DFT results

- PtRhSr$_{6}$ (P-31c, no. 163), neutral Rh vacancy defect, 32-atom simulation cell: optB88-vdW density of states N(E) averaged over approximately E$_{F}$ ± 0.4 eV 0.573 states/eV per atom
- Pt$_{6}$SnTi (P4/mmm, no. 123), neutral Ti vacancy defect, 32-atom simulation cell: PBEsol density of states N(E) averaged over approximately E$_{F}$ ± 0.4 eV 0.515 states/eV per atom
- Rh5Co7 (P3m1), Ir substituting for Co (site 1 of 7), 14.3% Ir: SCAN density of states N(E) averaged over approximately E$_{F}$ ± 0.4 eV 0.992 states/eV per atom, spin polarization near the Fermi level -23.91 %, net spin magnetization integrated over the cell 13.91 μ_B, largest on-site spin moment 2.146 μ_B
- Ti2PS2 (R-3m), V substituting for Ti, 1 in 14: r2SCAN density of states N(E) averaged over approximately E$_{F}$ ± 0.4 eV 0.428 states/eV per atom, spin polarization near the Fermi level 5.21 %, net spin magnetization integrated over the cell 2.162 μ_B, largest on-site spin moment 1.748 μ_B
- C$_{7}$Nb$_{2}$PSi$_{2}$Ta$_{4}$ (Cm, no. 8), middle one of the dopant pairs: PBEsol density of states N(E) averaged over approximately E$_{F}$ ± 0.4 eV 0.362 states/eV per atom
- Ge$_{2}$IrNi$_{2}$Ti (P4mm, no. 99): BLYP density of states N(E) averaged over approximately E$_{F}$ ± 0.4 eV 0.946 states/eV per atom
- CaLaPt2Ni6B2 (P6/mmm), neutral La-on-Pt antisite, 36-atom cell: r2SCAN density of states N(E) averaged over approximately E$_{F}$ ± 0.4 eV 0.390 states/eV per atom
- EuO$_{6}$Ta$_{2}$ (P4/mmm, no. 123), neutral O vacancy defect (6-fold site), 36-atom simulation cell: PBEsol density of states N(E) averaged over approximately E$_{F}$ ± 0.4 eV 0.843 states/eV per atom, spin polarization near the Fermi level 77.77 %, net spin magnetization integrated over the cell 26.57 μ_B, largest on-site spin moment 6.631 μ_B
- TaWMo2P4 (P3m1), Sb substituting for P (next to 3 Mo and 3 Ta), 1 in 16: r2SCAN+SOC density of states N(E) averaged over approximately E$_{F}$ ± 0.4 eV 0.398 states/eV per atom
- AlSiY (P31m, no. 157), neutral interstitial B, 27-atom simulation cell: r2SCAN-L density of states N(E) averaged over approximately E$_{F}$ ± 0.4 eV 0.386 states/eV per atom
- C$_{6}$GeSi$_{5}$ (Cm, no. 8), Al at the Si position (site 4 of 5), 4% Al doping: r2SCAN+D3(BJ)-ATM density of states N(E) averaged over approximately E$_{F}$ ± 0.4 eV 0.064 states/eV per atom
- NiAs-type PtSn (P6$_{3}$/mmc, no. 194), Si at the Sn position, substituted fraction x = 1/24: LDA density of states N(E) averaged over approximately E$_{F}$ ± 0.4 eV 0.346 states/eV per atom
- ordered Hf$_{1.75}$Ti$_{0.25}$Ir (Cm, no. 8), dopants far apart: BEEF-vdW density of states N(E) averaged over approximately E$_{F}$ ± 0.4 eV 0.718 states/eV per atom
- BaP$_{2}$Rh$_{2}$ (I4/mmm, no. 139), Fe at the Rh position, substituted fraction x = 1/10: PBEsol density of states N(E) averaged over approximately E$_{F}$ ± 0.4 eV 0.595 states/eV per atom
- CuGe$_{2}$Ta (P4/nmm, no. 129), neutral Ge-on-Cu antisite defect, 32-atom simulation cell: r2SCAN+SOC density of states N(E) averaged over approximately E$_{F}$ ± 0.4 eV 0.322 states/eV per atom
- NbV4In (F-43m), neutral V-on-In antisite, 24-atom cell: HSE06 density of states N(E) averaged over approximately E$_{F}$ ± 0.4 eV 0.824 states/eV per atom
- AgCl$_{6}$Na$_{2}$Pb (R3, no. 146): BEEF-vdW density of states N(E) averaged over approximately E$_{F}$ ± 0.4 eV 0.293 states/eV per atom
- HfPtTe$_{6}$Zr (P3m1, no. 156), neutral Te vacancy defect (site 5 of 6), 36-atom simulation cell: optB88-vdW density of states N(E) averaged over approximately E$_{F}$ ± 0.4 eV 0.329 states/eV per atom
- AlHf$_{2}$Nb (Cmcm, no. 63): PBEsol density of states N(E) averaged over approximately E$_{F}$ ± 0.4 eV 0.933 states/eV per atom
- SiSn$_{3}$Zr$_{5}$ (P6$_{3}$/mcm, no. 193), As at the Si position, substituted fraction x = 1/4: LDA density of states N(E) averaged over approximately E$_{F}$ ± 0.4 eV 0.578 states/eV per atom
- Ca$_{6}$GaZn (I4/mmm, no. 139), neutral Ga-on-Zn antisite defect, 32-atom simulation cell: HSE06 density of states N(E) averaged over approximately E$_{F}$ ± 0.4 eV 0.596 states/eV per atom
- B$_{3}$ReU (P6$_{3}$/mmc, no. 194), Sr at the U position, substituted fraction x = 1/6: PBEsol density of states N(E) averaged over approximately E$_{F}$ ± 0.4 eV 0.522 states/eV per atom
- CuGa5 (I4/mcm): r2SCAN (remark: doubtful) density of states N(E) averaged over approximately E$_{F}$ ± 0.4 eV 0.314 states/eV per atom
- Mg3Pd (P63cm), neutral Pd vacancy, 24-atom cell: r2SCAN+D3(BJ)-ATM density of states N(E) averaged over approximately E$_{F}$ ± 0.4 eV 0.402 states/eV per atom